DFT results

With HSE06 on r2SCAN geometries, we obtain for a Zn atom (bonded to 4 O; 3.78 Å from the defect) at an O vacancy (charge 0; the missing O was bonded to 1 Ga and 3 Zn; nearest metals Zn at 1.4 Å, Zn at 1.8 Å, Zn at 1.8 Å, Ga at 3.2 Å and Zn at 3.2 Å) in amorphous gallium-zinc oxide (1:2 Ga:Zn) (remark: such values missed their lab check; a learned potential made the glass; includes a lasting rearrangement of the glass) a zinc-67 quadrupolar coupling C_Q of 10.1 MHz.

With r2SCAN with semicore states, we obtain for a Zn atom (bonded to 4 O at 1.88 to 2.23 Å) in non-crystalline In–Ga–Zn oxide with [In]:[Ga]:[Zn] = 2:1:3 (pristine, quenched model 4) (remark: such values missed their lab check; a learned potential made the glass) a zinc-67 quadrupolar coupling C_Q of 28.5 MHz.

With r2SCAN, we obtain for a Zn atom (bonded to 4 O; 3.52 Å from the defect) at interstitial H (charge -1; as a hydroxyl; nearest metals Zn at 2.0 Å, Zn at 2.3 Å, Zn at 2.5 Å, Zn at 2.5 Å and Zn at 2.8 Å) in amorphous indium-zinc oxide (1:5 In:Zn) (remark: such values missed their lab check; a learned potential made the glass; it may ionize in a larger cell; metals trap two of the electrons, and in HSE06 such forms are almost never as stable as charge +1; the sign means little, as η is near 1) a zinc-67 quadrupolar coupling C_Q of 18.6 MHz and an EFG tensor asymmetry of 0.94.

Calculations on a Zn atom (bonded to 4 O; 1.89 Å from the defect) at an O vacancy (charge +2; the missing O was bonded to 2 In and 2 Zn; nearest metals Zn at 1.9 Å, In at 1.9 Å, Zn at 2.0 Å, In at 2.5 Å and Zn at 3.0 Å) in amorphous In-Zn oxide (In:Zn = 1:2) with HSE06 on r2SCAN geometries (remark: such values missed their lab check; a learned potential made the glass) yield a zinc-67 quadrupolar coupling C_Q of -19.3 MHz.

Calculations on a Zn atom (bonded to 4 O; 3.93 Å from the defect) at two interstitial H from a split H2 (charge 0; as one H on metal and a hydroxyl; the metals nearest to either H are Zn at 1.6 Å, Zn at 1.7 Å, Zn at 2.5 Å, Zn at 2.5 Å and In at 2.7 Å) in amorphous indium-zinc oxide (1:3 In:Zn) with r2SCAN (remark: such values missed their lab check; a learned potential made the glass; includes a lasting rearrangement of the glass) yield a zinc-67 quadrupolar coupling C_Q of -15.6 MHz and an EFG tensor asymmetry of 0.88.

With LAK on r2SCAN geometries, we obtain for a Zn atom (bonded to 4 O; 3.44 Å from the defect) (the lower in coupling of 2 such) at an O vacancy holding two H (charge +2; as one H on metal and a hydroxyl; the missing O was bonded to 2 Ga and 1 Zn; nearest metals Zn at 1.7 Å, Ga at 1.8 Å, Ga at 3.0 Å, Ga at 3.1 Å and Ga at 3.6 Å) in amorphous gallium-zinc oxide (1:1 Ga:Zn) (remark: such values missed their lab check; a learned potential made the glass; includes a lasting rearrangement of the glass) a zinc-67 quadrupolar coupling C_Q of 20.2 MHz.

With r2SCAN, we obtain for a Zn atom (bonded to 4 O; 3.72 Å from the defect) at an O vacancy (charge 0; the missing O was bonded to 1 Ga and 2 Zn; nearest metals Zn at 1.6 Å, Zn at 1.6 Å, Ga at 2.4 Å, Zn at 2.7 Å and Zn at 2.8 Å) in amorphous Ga-Zn oxide (Ga:Zn = 1:5) (remark: such values missed their lab check; a learned potential made the glass) a zinc-67 quadrupolar coupling C_Q of 26.9 MHz and an EFG tensor asymmetry of 0.30.

Calculations on a Zn atom (bonded to 3 O; to 5 O without the defect; 2.56 Å from the defect) at an O vacancy (charge +2; the missing O was bonded to 1 Ga and 3 Zn; nearest metals Zn at 2.2 Å, Ga at 2.3 Å, Zn at 2.5 Å, Zn at 2.6 Å and Ga at 3.1 Å) in non-crystalline In–Ga–Zn oxide with [In]:[Ga]:[Zn] = 1:3:6 with LAK on r2SCAN geometries (remark: such values missed their lab check; a learned potential made the glass; includes a lasting rearrangement of the glass) yield a zinc-67 quadrupolar coupling C_Q of 40.3 MHz.